Calculated properties

formula & space group & system & method & remark & result \\
\hline
InPd$_2$Th$_2$ & P4/mbm, No. 127 & neutral Th antisite on the Pd site, 30 atoms/cell & DFT-PBEsol & - & near-Fermi-level density of states (DOS, window half-width ≈ 0.4 eV) 0.759 states/eV per atom \\
Sn$_4$Zn$_3$AgCa$_2$ & P$\bar{4}$m2, No. 115 & neutral Sn monovacancy (site 1 of 3), 30 atoms/cell & DFT-PBEsol & doubtful: it relaxed to a cell whose proportions differ from the given one's by over 8% & near-Fermi-level density of states (DOS, window half-width ≈ 0.4 eV) 0.347 states/eV per atom \\
antiperovskite Co$_4$N & - & Cd at the Co position (14-fold site), x_Cd = 12.5% & PBEsol+SOC & - & near-Fermi-level density of states (DOS, window half-width ≈ 0.4 eV) 1.142 states/eV per atom; total spin moment per cell 6.466 μB; maximum local spin moment 1.716 μB; maximum magnitude of the site-projected orbital moment 0.105 μB \\
HfB$_2$ & P$\bar{3}$m1, No. 164 & Mg at the Hf position, 1/18 substitution & rev-vdW-DF2 & - & near-Fermi-level density of states (DOS, window half-width ≈ 0.4 eV) 0.077 states/eV per atom \\
TiHf$_3$C$_2$S$_2$ & P3m1, No. 156 & B at the C position (next to 3 Hf and 3 Ti), 1/8 substitution & r2SCAN+SOC & - & near-Fermi-level density of states (DOS, window half-width ≈ 0.4 eV) 0.222 states/eV per atom \\
CuPd$_3$Se$_6$ & R3, No. 146 & Fe at the Pd position (site 1 of 3), 1/12 substitution & BEEF-vdW & - & near-Fermi-level density of states (DOS, window half-width ≈ 0.4 eV) 0.550 states/eV per atom \\
W$_2$Ta$_2$S$_7$Se & Cm, No. 8 & P at the S position (site 7 of 7), 1/21 substitution & DFT (LDA) & - & near-Fermi-level density of states (DOS, window half-width ≈ 0.4 eV) 0.354 states/eV per atom \\
Ga$_2$In$_4$PdLa & P4/mmm, No. 123 & Cd at the In position, 1/16 substitution & rev-vdW-DF2 & - & near-Fermi-level density of states (DOS, window half-width ≈ 0.4 eV) 0.299 states/eV per atom \\
SrCa3Zn8 & P3m1 & - & HSE03 & - & near-Fermi-level density of states (DOS, window half-width ≈ 0.4 eV) 0.403 states/eV per atom \\
Ba2Ru7O18 & P-1 & S substituting for O (site 8 of 9), 1 in 18 & r2SCAN+D3(BJ)-ATM & doubtful & near-Fermi-level density of states (DOS, window half-width ≈ 0.4 eV) 0.358 states/eV per atom; spin polarization P close to the Fermi level -18.79 %; total spin moment per cell 2.311 μB; maximum local spin moment 1.341 μB \\
L12 SnPt$_3$ & - & Y at the Sn position, 1/8 substitution & DFT (r2SCAN) & - & near-Fermi-level density of states (DOS, window half-width ≈ 0.4 eV) 0.364 states/eV per atom \\
Ge$_4$Si$_{11}$C & Cm, No. 8 & neutral Ge monovacancy (site 2 of 4), 32 atoms/cell & DFT (LDA) & - & near-Fermi-level density of states (DOS, window half-width ≈ 0.4 eV) 0.172 states/eV per atom \\
Pd$_8$Mn & I4/mmm, No. 139 & neutral interstitial C, 27 atoms/cell & DFT-PBEsol & - & near-Fermi-level density of states (DOS, window half-width ≈ 0.4 eV) 1.065 states/eV per atom; spin polarization P close to the Fermi level 12.56 %; total spin moment per cell 14.35 μB; maximum local spin moment 3.866 μB \\
Ca2La4As3N2 & I4/mmm & neutral La-on-Ca antisite, 33-atom cell & DFT-PBEsol & - & near-Fermi-level density of states (DOS, window half-width ≈ 0.4 eV) 0.261 states/eV per atom \\
InMnTa$_2$ & P4/mmm, No. 123 & - & DFT (r2SCAN) & - & near-Fermi-level density of states (DOS, window half-width ≈ 0.4 eV) 0.627 states/eV per atom \\
AlCu$_4$Sc & F$\bar{4}$3m, No. 216 & - & HSE03 & - & near-Fermi-level density of states (DOS, window half-width ≈ 0.4 eV) 0.232 states/eV per atom \\